{"compound": "orthorhombic RuCrSb2", "space_group": "Pmc21", "system": "↑↓↑↓ spin order", "method": "PBEsol", "mean distance to the nearest neighbour [Å]": 2.603}
{"compound": "tetragonal In3Ga2As5", "space_group": "I-4m2", "system": "using the In3Ga2Sb5 cell parameters", "method": "r²SCAN", "mean distance to the nearest neighbour [Å]": 2.745, "mean distance from the As site to its 4 nearest neighbours [Å]": 2.769}
{"compound": "monoclinic TaAs2", "space_group": "C2/m", "system": "sheared by +0.75% between the [010] and [001] axes", "method": "r²SCAN", "mean distance to the nearest neighbour [Å]": 2.601, "shortest distance from As to its first shell of neighbours [Å]": 2.432, "longest distance from As to its first shell of neighbours [Å]": 2.885}
{"compound": "Mn4CoPtNi4", "space_group": "P4/m", "system": "+3% biaxial strain in the (001) plane, other dimensions held", "method": "PBEsol", "remark": "not the ground state", "mean distance to the nearest neighbour [Å]": 2.500, "shortest distance from Co to its first shell of neighbours [Å]": 2.497, "longest distance from Co to its first shell of neighbours [Å]": 2.544}
{"compound": "MnPd2Pt9", "space_group": "P4/mmm", "system": "on the lattice of MnCo2Pt9", "method": "r²SCAN", "mean distance to the nearest neighbour [Å]": 2.732, "mean distance from the Pd site to its 12 nearest neighbours [Å]": 2.756}
{"compound": "La2NiPtO6", "space_group": "C2/m", "system": "spins 120° spiral", "method": "PBEsol", "mean distance to the nearest neighbour [Å]": 2.081}
{"compound": "rhombohedral Y4Ru2NiGa", "space_group": "R-3m", "system": "using the Sc4Ru2NiGa cell parameters", "method": "r²SCAN", "mean distance to the nearest neighbour [Å]": 2.750, "mean distance from the Y site to its 14 nearest neighbours [Å]": 2.976}
{"compound": "27H-SiC", "system": "+1% (0001) biaxial strain, out-of-plane dimension fixed", "method": "HSE06", "mean distance to the nearest neighbour [Å]": 1.892, "shortest distance from C to its first shell of neighbours [Å]": 1.889, "longest distance from C to its first shell of neighbours [Å]": 1.898}
{"compound": "WTiSn2Se8", "space_group": "C2/m", "system": "+1% biaxial strain in the (001) plane, other dimensions held", "method": "r²SCAN", "mean distance to the nearest neighbour [Å]": 2.584, "shortest distance from Sn to its first shell of neighbours [Å]": 2.755, "longest distance from Sn to its first shell of neighbours [Å]": 2.765}
{"compound": "monoclinic YCuSTe", "space_group": "P21/c", "system": "sheared by +0.75% between the [010] and [100] axes", "method": "HSE06", "mean distance to the nearest neighbour [Å]": 2.491, "shortest distance from Cu to its first shell of neighbours [Å]": 2.296, "longest distance from Cu to its first shell of neighbours [Å]": 2.678}
{"compound": "rhombohedral Rb4AgH5", "space_group": "R-3m", "system": "using the Rb4KH5 cell parameters", "method": "HSE06", "mean distance to the nearest neighbour [Å]": 2.942, "mean distance from the Ag site to its 6 nearest neighbours [Å]": 2.642}
{"compound": "LaNi2AsN", "space_group": "Cmcm", "system": "+3% shear strain between [001] and [010]", "method": "r²SCAN", "mean distance to the nearest neighbour [Å]": 2.158, "shortest distance from Ni to its first shell of neighbours [Å]": 1.954, "longest distance from Ni to its first shell of neighbours [Å]": 1.957}
{"compound": "orthorhombic Co2Ti3Al3", "space_group": "Pmmm", "system": "using the Co2Cu3Al3 cell parameters", "method": "PBEsol", "mean distance to the nearest neighbour [Å]": 2.454, "mean distance from the Ti site to its 14 nearest neighbours [Å]": 2.665}
{"compound": "SnInBiTe4", "system": "2D sheet, uniaxial ε = +2% along the shortest lattice translation", "method": "PBEsol", "mean distance to the nearest neighbour [Å]": 2.969, "height between the outermost atoms [Å]": 10.78, "shortest distance from Bi to its first shell of neighbours [Å]": 2.999, "longest distance from Bi to its first shell of neighbours [Å]": 3.251, "transverse strain in the plane [%]": -0.640}
{"compound": "tetragonal Zr5Te4", "space_group": "I4/m", "system": "+1.6% (001) biaxial strain, out-of-plane dimension fixed", "method": "r²SCAN", "mean distance to the nearest neighbour [Å]": 2.963, "shortest distance from Te to its first shell of neighbours [Å]": 2.944, "longest distance from Te to its first shell of neighbours [Å]": 3.113}
{"compound": "tetragonal Cd3LaZr2", "space_group": "P4/mmm", "system": "using the Mg3LaZr2 cell parameters", "method": "r²SCAN", "mean distance to the nearest neighbour [Å]": 3.163, "mean distance from the Cd site to its 12 nearest neighbours [Å]": 3.264}
{"compound": "orthorhombic CuCo2Sn2", "space_group": "Pmma", "system": "+1.6% (100) biaxial strain, out-of-plane dimension fixed", "method": "PBEsol", "mean distance to the nearest neighbour [Å]": 2.556, "shortest distance from Sn to its first shell of neighbours [Å]": 2.539, "longest distance from Sn to its first shell of neighbours [Å]": 2.815}
{"compound": "tetragonal VW8", "space_group": "I4/mmm", "system": "sheared by +3.6% between the [100] and [001] axes", "method": "r²SCAN", "mean distance to the nearest neighbour [Å]": 2.685, "shortest distance from V to its first shell of neighbours [Å]": 2.681, "longest distance from V to its first shell of neighbours [Å]": 2.749}
{"compound": "CsRbSb2O5", "space_group": "P1", "system": "on the lattice of CsRbBi2O5", "method": "PBEsol", "mean distance to the nearest neighbour [Å]": 2.158, "mean distance from the Sb site to its 5 nearest neighbours [Å]": 2.163}
{"compound": "monoclinic Hg4Cd2SeTe5", "space_group": "Cm", "system": "using the Hg4Zn2SeTe5 cell parameters", "method": "r²SCAN", "mean distance to the nearest neighbour [Å]": 2.724, "mean distance from the Cd site to its 4 nearest neighbours [Å]": 2.743}
{"compound": "tetragonal Pb2RuTaO6", "space_group": "P4/mmm", "system": "+2% (110) biaxial strain, out-of-plane dimension fixed", "method": "r²SCAN", "mean distance to the nearest neighbour [Å]": 2.151, "shortest distance from Pb to its first shell of neighbours [Å]": 2.695, "longest distance from Pb to its first shell of neighbours [Å]": 3.083}
{"compound": "monoclinic Mg2Ni2Ga3", "space_group": "C2/m", "system": "using the Mg2Ir2Ga3 cell parameters", "method": "r²SCAN", "mean distance to the nearest neighbour [Å]": 2.536, "mean distance from the Ni site to its 10 nearest neighbours [Å]": 2.677}
{"compound": "rhombohedral Hf3Si4C7", "space_group": "R3m", "system": "using the Ti3Si4C7 cell parameters", "method": "r²SCAN", "mean distance to the nearest neighbour [Å]": 1.901, "mean distance from the Hf site to its 4 nearest neighbours [Å]": 2.057}
{"compound": "Co4PdCu", "space_group": "P-6", "system": "on the lattice of Co4NiCu", "method": "PBEsol", "mean distance to the nearest neighbour [Å]": 2.430, "mean distance from the Pd site to its 12 nearest neighbours [Å]": 2.476}